Compound	Case	Theory	Remark	Result
reaction SiHC(CH3)(NCH3)2* → Me-amd* + SiH* on Ir(111)	Me-amd: N,N'-dimethylacetamidinate	harmonic transition-state theory on r2SCAN+rVV10//rev-vdW-DF2	the same calculation in rev-vdW-DF2 missed its lab check on barriers; no saddle, as the path falls straight to the products; a reactant or product has no intact minimum	log10 of the reverse rate constant in s⁻¹ at 300 °C, per site at unit coverages -5.9
surface step NH3* + O* → NH2* + OH* on the N/Ti-terminated (100) face of TiN	-	harmonic transition-state theory on RPBE//rev-vdW-DF2	no saddle was found on the path	log10 of the reverse rate constant in s⁻¹ at 300 °C, per site at unit coverages 12.5
the reaction SiCl2I2* → SiClI2* + Cl* on Si-terminated tetragonal MoSi2(112)	-	harmonic transition-state theory on optB88-vdW//rev-vdW-DF2	the same calculation in rev-vdW-DF2 missed its lab check on barriers; the path may rise further; the barrier may be far too high, as the path may not begin at the reactant's lowest pose; only an estimate, as no saddle converged	log10 of the reverse rate constant in s⁻¹ at 300 °C, per site at unit coverages 0.0; log10 of the fraction of gas-phase collisions with the surface that lead to reaction at 300 °C 0.0
the reaction NiCp(NO)* → Ni(cyclo[CCHCHCHCH])(NO)* + H* on Ni(111)	-	harmonic transition-state theory on RPBE//rev-vdW-DF2	a ligand is bound by another atom than usual	log10 of the reverse rate constant in s⁻¹ at 300 °C, per site at unit coverages 5.9
the reaction MoO2(acac)2* → MoO2(CH3C(O)CC(CH3)O)(acac)* + H* on Mo(110)	acac: acetylacetonate	harmonic transition-state theory on optB88-vdW//rev-vdW-DF2	the same calculation in rev-vdW-DF2 missed its lab check on barriers; close to its periodic image, so may depend on the cell's size	log10 of the reverse rate constant in s⁻¹ at 300 °C, per site at unit coverages -1.1
elementary step H2O(ads) + Cl(ads) → HCl(ads) + OH(ads) on θ-CuAl2(001) with Al termination	-	harmonic transition-state theory on optB88-vdW//rev-vdW-DF2	the same calculation in rev-vdW-DF2 missed its lab check on barriers	log10 of the reverse rate constant in s⁻¹ at 300 °C, per site at unit coverages 10.9
the reaction Al(N(CH3)2)2(Cp)* → Al(N(CH3)2)2* + (Cp)* on Al/Co-terminated CoAl(110)	-	harmonic transition-state theory on RPBE//rev-vdW-DF2	-	log10 of the reverse rate constant in s⁻¹ at 300 °C, per site at unit coverages 9.1; log10 of the fraction of gas-phase collisions with the surface that lead to reaction at 300 °C -0.9
reaction Ti(C6H6)2* → Ti(cyclo[CCHCHCHCHCH])(C6H6)* + H* on Al-terminated Al3Ti(110)	-	harmonic transition-state theory on RPBE//rev-vdW-DF2	the barrier may be too low, as DFT didn't follow the whole path	log10 of the reverse rate constant in s⁻¹ at 300 °C, per site at unit coverages 5.8; log10 of the fraction of gas-phase collisions with the surface that lead to reaction at 300 °C -12.9
elementary step CH3N* + * → CH3* + N* on C54-TiSi2(111) with Si termination	-	harmonic transition-state theory on optB88-vdW//rev-vdW-DF2	the same calculation in rev-vdW-DF2 missed its lab check on barriers; a lower minimum than the products' lies just after the saddle	log10 of the reverse rate constant in s⁻¹ at 300 °C, per site at unit coverages -3.5
step Ti(C2H5)F3* + H* → TiF3* + C2H6* on the Al-terminated γ-TiAl(110) surface	-	harmonic transition-state theory on r2SCAN+rVV10//rev-vdW-DF2	the same calculation in rev-vdW-DF2 missed its lab check on barriers; the energy of spin polarization is rev-vdW-DF2's; a much lower path may exist; the slab's lower magnetic state isn't used	log10 of the reverse rate constant in s⁻¹ at 300 °C, per site at unit coverages 6.3
*NH3 → *NH2 + *H on NH*-precovered Ru(0001), 5.9 NH* nm⁻²	A = 1.02 nm²	harmonic transition-state theory on r2SCAN+rVV10//rev-vdW-DF2	the same calculation in rev-vdW-DF2 missed its lab check on clean surfaces' barriers; the layer rearranges into a lower form than its reference	log10 of the reverse rate constant in s⁻¹ at 300 °C, per site at unit coverages 2.1
dissociation step *CCC → *C2 + *C on the (100) facet of CoSi terminated by both Co and Si	-	harmonic transition-state theory on r2SCAN+rVV10//rev-vdW-DF2	the same calculation in rev-vdW-DF2 missed its lab check on barriers; the surface itself rearranges; the slab's lower magnetic state isn't used	log10 of the reverse rate constant in s⁻¹ at 300 °C, per site at unit coverages 8.1
Br-transfer step from adsorbed Al(CH3)3Br to the W(110) surface, Al(CH3)3Br* → Al(CH3)3* + Br*	-	harmonic transition-state theory on rev-vdW-DF2	this method missed its lab check on barriers; no saddle, as the path falls straight to the products; further bonds break past the saddle	log10 of the reverse rate constant in s⁻¹ at 300 °C, per site at unit coverages 12.4
RhH(CO)4(ads) → RhH(CO)3(ads) + CO(ads) on Rh(111)	-	harmonic transition-state theory on RPBE//rev-vdW-DF2	the barrier may be far too high, as the path may not begin at the reactant's lowest pose; it probably has a faster way to split	log10 of the reverse rate constant in s⁻¹ at 300 °C, per site at unit coverages 1.6; log10 of the fraction of gas-phase collisions with the surface that lead to reaction at 300 °C 0.0
the reaction WOF3* → WF3* + O* on Si-terminated tetragonal WSi2(112)	-	harmonic transition-state theory on rev-vdW-DF2	this method missed its lab check on barriers; the surface itself rearranges; a much lower path may exist	log10 of the reverse rate constant in s⁻¹ at 300 °C, per site at unit coverages 6.2
SiCl3N(C(CH3)(NCH3))(CH3)* → Me-amd* + SiCl3* on the Ni/Si-terminated NiSi(111) surface	Me-amd: N,N'-dimethylacetamidinate	harmonic transition-state theory on r2SCAN+rVV10//rev-vdW-DF2	the same calculation in rev-vdW-DF2 missed its lab check on barriers; only an estimate, as no saddle converged	log10 of the reverse rate constant in s⁻¹ at 300 °C, per site at unit coverages -7.2; log10 of the fraction of gas-phase collisions with the surface that lead to reaction at 300 °C -1.2